Calculated properties

Calculations on arsenic triselenide (#12) (+4.5% biaxial strain in (100), no Poisson relaxation) with MACE-MPA-0+D3(BJ) (machine-learned potential) yield an energy relative to the unstrained cell of 20.66 meV/atom and a mean in-plane stress, positive in tension of 2.707 GPa.

Calculations on Cd2HfSnO6 (R3) with PBE yield a bulk modulus of 160 GPa.